## Ba4SbP in P4/mmm
r2SCAN+rVV10 results
density of electronic states at εF: 0.49 per eV per atom

## Ni₂Sn₂Y in C2/m
r2SCAN results
remark: metallic, and in good metals electrons carry most of the heat
K/μ: 3.24
longitudinal sound velocity vL: 4.35 km/s
shear sound velocity: 2.04 km/s
mean acoustic wave velocity: 2.29 km/s
Debye temperature θD: 254 K
lower limit of lattice thermal conductivity: 0.65 W/m·K

## IrO₉P₃ in Cc
r2SCAN results
modulus of elasticity in shear: 40.3 GPa
Young's modulus: 102 GPa
lateral contraction ratio ν: 0.27
theoretical density: 4.44 g cm⁻³
bulk modulus B: 69.5 GPa
universal anisotropy index A^U: 1.1

## AuCa₈Zn₂ in C2/m
r2SCAN results
elastic modulus c46: 3.3 GPa

## F₂FeH₃K₂O₈P₂ in P2₁
r2SCAN+U results
effective electron mass in the a direction: 12 mₑ

## Ce2Os2Si2C in C2/m
r2SCAN results
nearest-neighbour Os–C distance: 1.90 Å
nearest-neighbour Os–Si distance: 2.40 Å
nearest-neighbour Ce–C distance: 2.73 Å

## AuRhS2 in C2/c
r2SCAN results
nearest-neighbour Au–S distance: 2.33 Å
nearest-neighbour Rh–S distance: 2.35 Å

## AgF₆InK₂ in R3̄
r2SCAN shifted to the HSE06 gap results
lowest photon energy with direct absorption coefficient α_dir ≥ 1 μm⁻¹: 4.70 eV
calculated optical absorption onset relative to Eg: 0.74 eV
lowest photon energy with direct absorption coefficient α_dir ≥ 10 μm⁻¹: 7.15 eV
coefficient of direct absorption for 589 nm light: 0.00 per μm
theoretical maximum power conversion efficiency of a 0.5 μm thick solar cell from direct absorption: 0.0 %

## As₂C₂HfTi₃ in P3m1
r2SCAN results
ρλ product along the least favorable axis: 13.1 ×10⁻¹⁶ Ω m²

## Ag₂CaGa₅ in Immm
r2SCAN results
unscreened Drude plasma frequency ħω_p: 5.21 eV
smallest principal Drude plasma energy ħω_p: 4.79 eV
lowest-energy plasmon: 12.30 eV
quasi-static Q_LSPR (−ε1/ε2) at 633 nm: 0.51
fraction of incident sunlight absorbed by an opaque specimen: 30 %
luminous transmittance of a 10 nm thick film: 14 %

## B2 HfOs
r2SCAN results
reflectance at 450 nm: 57 %
reflectance at 550 nm: 52 %
reflectance at 633 nm: 49 %
reflectance at 650 nm: 48 %

## FeIr₆Mg in P4/mmm
r2SCAN results
average Bader charge of Mg: 1.65 e
average Bader charge of Fe: 0.93 e
average Bader charge of Ir: -0.43 e

## Cs2Rb3NaCl6 in C2/m
r2SCAN+rVV10 results
DOS effective mass md* of the conduction band: 0.43 mₑ
effective density of states at the conduction band edge at 300 K: 7.2e+18 cm⁻³
energy separation to the next conduction band: 1.49 eV
effective mass of a hole (m*h): 11 mₑ
hole DOS effective mass: 17 mₑ
VB effective density of states at 300 K: 1.7e+21 cm⁻³

## LiNp₃O₁₂Rb₂ in R3̄m
r2SCAN shifted to the HSE06 gap results
lowest photon energy with direct absorption coefficient α_dir ≥ 1 μm⁻¹: 3.24 eV
calculated optical absorption onset relative to Eg: 0.44 eV
lowest photon energy with direct absorption coefficient α_dir ≥ 10 μm⁻¹: 3.31 eV
coefficient of direct absorption for 589 nm light: 0.00 per μm
theoretical maximum power conversion efficiency of a 0.5 μm thick solar cell from direct absorption: 3.5 %

## BY in R3̄m
r2SCAN+rVV10 results
reflectance trough wavelength: 400 nm
R at the reflectance dip: 29 %

## Cd₃O₁₂SrTi₄ in Im3̄
r2SCAN results
heat of formation: -2.76 eV atom⁻¹